{"compound": "monoclinic ZrO₂", "system": "Cu_{Zr}, charge -3, atom: Zr with 7 O at 1.95 to 2.32 Å, 4.1 Å from the defect", "method": "r2SCAN ΔSCF", "remark": "such values missed their lab check, which had only other elements; less sure, as charge may have moved towards the hole", "core-level Zr 3d binding-energy shift (relative to the perfect crystal) [eV]": -0.91, "final-state (screening) part of the Zr 3d shift (relative to the perfect crystal) [eV]": -0.11}
{"compound": "orthorhombic-phase (100) Hf₀.₅Zr₀.₅O₂ on top of a-SiO₂", "system": "Zr atom (bonded to 7 O at 2.04 to 2.25 Å; 6.3 Å into the orthorhombic Hf0.5Zr0.5O2 from the interface) in a stack", "method": "r2SCAN ΔSCF on HSE06 geometries", "remark": "atoms' shifts narrowly missed their lab check; one small model of the interface; the alloy is an ordered stand-in", "core-level Zr 3d binding-energy shift (relative to the mean line inside the orthorhombic Hf0.5Zr0.5O2) [eV]": -0.01}
{"compound": "a-ZrO₂ on a-Al₂O₃", "system": "Zr atom (bonded to 8 O at 2.06 to 2.57 Å; 2.3 Å into the amorphous ZrO2 from the interface) in a stack", "method": "PBEsol ΔSCF on HSE06 geometries", "remark": "atoms' shifts narrowly missed their lab check; one small model of the interface", "core-level Zr 3d binding-energy shift (relative to the mean line inside the amorphous ZrO2) [eV]": 0.34, "initial-state part of the Zr 3d shift (relative to the mean line inside the amorphous ZrO2) [eV]": 0.36, "final-state (screening) part of the Zr 3d shift (relative to the mean line inside the amorphous ZrO2) [eV]": -0.02}
{"compound": "ordered Hf₀.₅Zr₀.₅O₂", "space_group": "#7", "system": "(F_{O}–F_{O}) defect complex, polar orthorhombic phase, Hf and Zr in alternate (001) planes, charge -2, on the O site with 2 Zr at 2.04 to 2.16 Å and 1 Hf at 2.13 Å and the O site with 2 Zr at 2.03 to 2.16 Å and 1 Hf at 2.13 Å, atom: Zr with 6 O at 2.20 to 2.88 Å and 2 F at 2.20 to 2.31 Å, 2.2 Å from the defect", "method": "PBEsol ΔSCF on r2SCAN geometries", "remark": "such values missed their lab check, which had only other elements", "core-level Zr 3d binding-energy shift (relative to the perfect crystal) [eV]": -2.27}
{"compound": "amorphous ZrO2 between TiN(001) electrodes with 5.2 more O per nm²", "system": "Zr atom (bonded to 7 O at 1.99 to 2.79 Å; bonded to the added O; 3.6 Å into the amorphous ZrO2 from the electrode's outer plane) at interstitial O (1.7 Å into the amorphous ZrO2 from the electrode's outer plane) in a stack", "method": "r2SCAN ΔSCF", "remark": "atoms' shifts narrowly missed their lab check; one small model of the interface; includes a wider rearrangement of the stack; atoms move off their sites; without the defect, a final state screened by an electron from the metal, up to 1 eV under the poorly screened one", "core-level Zr 3d binding-energy shift (relative to the same atom without the defect) [eV]": -0.26}